| Compound | Space group | System | Theory | Result |
|---|---|---|---|---|
| N3Sc4Si | P6_3/mmc | - | r2SCAN+rVV10 | net magnetization 0.00 μB per atom |
| Ir2PbS4 | Fd-3m | (3 1 1) surface plane | r2SCAN | E_surf 0.57 J/m² |
| CaO3Ta | Pnma | - | r2SCAN | mean atomic volume 12.2 Å3/atom |
| CuMo2O6 | P-1 | - | r2SCAN | net magnetization 0.00 μB per atom |
| Ge3Pd2Pt | Pnma | - | r2SCAN | heat of formation -0.45 eV atom⁻¹ |
| B19 IrW | - | (1 1 1) surface plane | r2SCAN | E_surf 3.22 J/m² |
| As2Ca2O5 | Pnma | - | r2SCAN | heat of formation -2.36 eV atom⁻¹ |
| BiGa2S4 | P4/nnc | - | r2SCAN | mass per unit volume 4.53 g/cm^3; E_compound − E_competing phases -34 meV per atom; atomisation energy per atom 3.54 eV atom⁻¹ |